Calculated properties

Crystal	Space group	Case	Method	Result
Ti2SnP	P6_3/mmc	-	r²SCAN	density of states within about 0.4 eV of the Fermi level 0.709 states/eV per atom
BaEuZn4Si3Ge	Cm	2:2 superlattice	GGA-PBEsol	net magnetic moment 0.7 μB per atom